Simulation summary

rhombohedral CaReBr6 (#148)
functional: r2SCAN+rVV10
electron effective mass m*: 3.60 m_e